{"compound": "tetragonal CuRbCl3 (100) surface", "space_group": "I4/mmm, tetragonal", "system": "film 13.6 angstroms in thickness", "method": "HISS", "ionization energy [eV]": 7.04}
{"compound": "trigonal Al3NiRu2U3", "space_group": "P31m, trigonal", "system": "neutral antisite ruthenium on the uranium sublattice, 27-atom host supercell, chemical potentials taken from the elemental phases", "method": "MACE-MPA-0 (machine-learned potential)", "defect formation energy [eV]": 0.60}
{"compound": "tetragonal Ni5Co4 (001) surface", "space_group": "I4/mmm, tetragonal", "system": "film 3.5 angstroms in thickness", "method": "hybrid DFT (HSE06)", "remark": "doubtful: the run may have ended in a false, metastable or unconverged electronic or spin state", "work function [eV]": 4.19}
{"compound": "Mn2Fe3Al3", "space_group": "Immm", "method": "DFT (r2SCAN)", "remark": "without LO-TO splitting", "top optical phonon [cm-1]": 436}